Calculated properties

compound  space group  system  method  remark  result
bare (0001) face of beta-Si$_{3}$N$_{4}$  -  F atom (bonded to Si of the surface) of reacted hexafluorobutadiene (split into C2F3 (on N and Si), C2F2 (on N and Si) and F (on Si)), θ = 0.67 nm⁻²  HSE06 ΔSCF on r²SCAN+rVV10 geometries  its lab check passed, but had no case like this; the surface is metastable, as it has a lower form; other products may be lower  F 1s core-level binding energy (CLBE, from the surface's pre-adsorption vacuum level, aligned to one measured peak) 691.42 eV
zincblende GaAs  No. 216  As$_{i}$, spin state with total moment 1 μB for defect charge 0 and 0 μB for defect charge -1, metastable form of the defect at charge 0  HISS  such values missed their lab check  vertical transition energy for radiative electron capture, initial charge state 0 0.23 eV; vertical excitation energy from the defect level to the CBM, initial charge state -1 0.96 eV; photon energy of vertical emission on hole capture at charge -1, if radiative 0.75 eV; optical ionization energy (vertical) for hole detrapping from charge 0 1.48 eV
alpha-Ga$_{2}$O$_{3}$  -  B$_{Ga}$, neutral, B relaxed off-center  PBEsol (partly with r²SCAN force constants) + T-matrix  not checked against measurements; the change in the bonds probably reaches beyond the atoms calculated  lowest resonant phonon-scattering frequency, sharp or broad, from the scattering phase shifts 3.2 THz
interstitial H near the interface of SiO2 on Si0.5Ge0.5(001) strained to Si  -  0.6 Å into the amorphous SiO2 from interface 1, bonded to 1 Si at charge +1, bonded to 1 Si at charge -1  HSE06 hybrid DFT  one site in one model; includes a wider rearrangement of the stack; its rebonding leaves an atom further out short of a bond; this method missed its lab check  E(+1/0) − E$_{V}$, with E$_{V}$ of Si$_{0.5}$Ge$_{0.5}$ 0.45 eV; trap level (+1/0) below E$_{C}$ of Si$_{0.5}$Ge$_{0.5}$ 0.29 eV; +1/0 trap level above the valence band edge of amorphous SiO$_{2}$ 4.48 eV; thermodynamic transition level (+1/0), energy below the conduction band minimum of amorphous SiO$_{2}$ 2.99 eV; E(0/-1) − E$_{V}$, with E$_{V}$ of Si$_{0.5}$Ge$_{0.5}$ 0.69 eV; trap level (0/-1) below E$_{C}$ of Si$_{0.5}$Ge$_{0.5}$ 0.04 eV
aniline adsorbed on bare Ni(100)  -  coverage 1.04 per nm², intact  rev-vdW-DF2  -  shortest C_ads–Ni_surf bond distance 1.98 Å
adsorbed Ti monomer at a type-B step (triangular microfacet) on Pt(111)  -  -  transition-state theory on PBEsol  the same calculation in r2SCAN+rVV10 missed its lab check on barriers; the adatom is metastable, as it's lower once it enters or rearranges the surface; the prefactor is assumed, and may be tenfold off  Γ$_{ex}$ per path for step descent at 25 °C 1.5e+10 s⁻¹; Γ$_{ex}$ per path for step descent at 100 °C 4.5e+10 s⁻¹; Γ$_{ex}$ per path for step descent at 250 °C 1.6e+11 s⁻¹
paratellurite (TeO$_{2}$)  -  Ag$_{Te}$  HSE06 hybrid DFT  -  shortest Ag–O bond length, q = +1 2.19 Å; off-center distance of the Ag dopant, charge state +1 0.37 Å; shortest Ag–O bond length, q = -2 2.11 Å; off-center distance of the Ag dopant, charge state -2 0.37 Å; shortest Ag–O bond length, q = -3 2.34 Å; off-center distance of the Ag dopant, charge state -3 0.48 Å
glassy In$_{2}$O$_{3}$  -  In atom (bonded to 6 O at 2.13 to 2.28 Å), undefected host, quenched structure no. 6  HSE06 on r²SCAN geometries  such values missed their lab check, which had only other elements; a learned potential made the glass  ¹¹⁵In NQCC (C_Q) 139 MHz
free-standing wz-AlN(10$\bar{1}$0) (bulk space group P6_3mc, thickness of 6 cation layers)  -  3×2, bare, 1 In for Al per cell (92 Å²), dopants in the cation layer just beneath the outermost one  r²SCAN+rVV10  not checked against measurements  mean bond-vector displacement upon doping in cation plane 1 from the face nearest the dopants 0.05 Å; mean bond-vector displacement upon doping in cation plane 2 from the face nearest the dopants 0.06 Å; mean bond-vector displacement upon doping in cation plane 3 from the face nearest the dopants 0.02 Å; mean bond-vector displacement upon doping in cation plane 4 from the face nearest the dopants 0.00 Å; mean bond-vector displacement upon doping in cation plane 5 from the face nearest the dopants 0.00 Å; mean bond-vector displacement upon doping in cation plane 6 from the face nearest the dopants 0.00 Å
RhCl(PF3)2(a) → RhCl(PF3)(a) + PF3(a) on hydrogen-precovered rhodium (211) at 11.2 H nm⁻²  -  periodic surface cell of 1.78 square nanometres  r²SCAN+rVV10//rev-vdW-DF2  the same calculation in rev-vdW-DF2 missed its lab check on clean surfaces' barriers; an earlier saddle may be higher; the slab's lower magnetic state isn't used; a reactant or product has no intact minimum  E$_{TS}$ relative to the gas-phase reactant -3.94 eV
clean 2×1-reconstructed Si(001) surface  -  band of the antisymmetric Si-C stretch of C bonded to B and three Si (one mode per cell) at the reacting site after the step BH3(g) → BH2* + H* (at the two atoms of one dimer (bare Si and bare C)), 2.4 nm² surface cell  r²SCAN+rVV10  the product may have lower forms  d$_{avg}$ of the bonds involved in the stretching mode 2.015 Å; Cartesian interatomic force constant along the bond 4.6 eV/Å²
monoclinic HfO2  P21/c  Ba on Hf's site next to Ta on Hf's site, net spin 1 μB at charge 0 and 0 μB at charge -1, in a metastable form at charge -1  r2SCAN meta-GGA  one charge is never the lowest (negative U); the host also self-traps holes; from an extrapolated curve; such barriers missed their lab check, and real ones can be far lower  classical barrier to hole trapping by the defect in charge state -1, from configuration-coordinate curves 0.01 eV; activation barrier for capture of a hole at charge -1, Marcus model 0.04 eV
a-InGaZnO (In:Ga:Zn = 2:1:2)  -  Ga atom (neighbours O at 1.80, 1.84, 1.84 and 1.89 Å; nearest metal Zn at 2.99 Å), undefected host, quenched structure no. 6  r²SCAN ΔSCF  not checked against measurements; a learned potential made the glass  Ga 2p binding energy relative to the average for gallium in the defect-free film 0.03 eV
reactant complex of the gas-phase protolysis Al(CH3CH(CH3)O)(CH3O)(CH3) + CH3OH → Al(CH3CH(CH3)O)(CH3O)2 + CH4  -  singlet state  PW6B95-D3(BJ)//ωB97X-D3(BJ)  not checked against measurements  relative enthalpy ΔH at 298 K (isolated reactants taken as zero) -87.7 kJ mol⁻¹
vapor-phase reaction Cp₂WH₂ + TiCl$_{4}$ ⟶ Cp₂W(H)Cl + TiHCl$_{3}$  -  -  ωB97X-D3(BJ)  -  change in entropy from reactants to products at 298 K and 1 bar 18.2 J/(mol K); zero-point vibrational energy contribution to the heat of reaction -2.4 kJ mol⁻¹
amorphous In-Ga oxide (In:Ga = 1:5)  -  Ga atom (bonded to 4 O and 1 H; to 5 O without the defect; 1.89 Å from the defect) at an O vacancy with one H 3.2 Å away (charge -1; as H on metal; the missing O was bonded to 3 Ga; the metals nearest to the vacant site are Ga at 1.6 Å, In at 1.8 Å, Ga at 2.1 Å, Ga at 3.1 Å and Ga at 3.4 Å)  HSE06 on r²SCAN geometries  such values missed their lab check; a learned potential made the glass; metals trap two of the electrons, and in HSE06 such forms are almost never as stable as charge +1  ⁷¹Ga quadrupole coupling C_Q (eQV_zz/h) -28.4 MHz